Computed values

Compound  Theory  Nearest surface Cu distance from adsorbate C [Å]  Nearest surface Cu distance from adsorbate O [Å]  Length of the longest C-H bond within the adsorbed species [Å]  d_C–C of the adsorbed species [Å]  r(C–O) within the adsorbate [Å]  r(O–H) within the adsorbate [Å]
CH3CHOH adsorbed on Cu(111)  rev-vdW-DF2  2.03  2.22  1.11  1.51  1.46  0.98